{"compound": "ErCoC", "space_group": "P42/mmc", "system": "-0.8% uniaxial strain along [100]", "method": "HSE06", "net moment [μB/atom]": 1.6}
{"compound": "Y4BSeS2", "space_group": "Imma, No. 74", "system": "Imma order with 46% unlike pairs", "method": "HISS", "density of states within about 0.4 eV of the Fermi level [states/eV per atom]": 0.221}